Q: What does DFT (PBEsol) give for MgCaGe (space group Pnma)?
A: The shear modulus (Hill average) is 39.57 GPa, the Young's modulus (Hill average) is 94.06 GPa, the Poisson's ratio (Hill average) is 0.189, the longitudinal speed of sound in a polycrystal is 5.557 km/s, the transverse speed of sound in a polycrystal is 3.443 km/s and the elastic Debye temperature is 399.1 K.